Calculations on the reaction Rh(C2H4)2(acac)* → Rh(CH3C(O)CHC(CH2)O)(C2H4)2* + H* on Rh(111) precovered with 1.3 acac per nm² (1.57 nm² cell, acac: acetylacetonate) with RPBE//rev-vdW-DF2 (remark: any barrier to entering the layer is left out) yield a transition-state energy referenced to the vapor-phase reactant of 1.69 eV.
With RPBE//rev-vdW-DF2, we obtain for the reaction Ru(tmm)(CO)3* → Ru(CO)3* + tmm* on Ru(10-15) precovered with 8.9 CO per nm² (1.69 nm² cell, tmm: trimethylenemethane) (remark: the saddle has no imaginary mode on a rigid slab) a transition-state energy referenced to the vapor-phase reactant of 2.02 eV.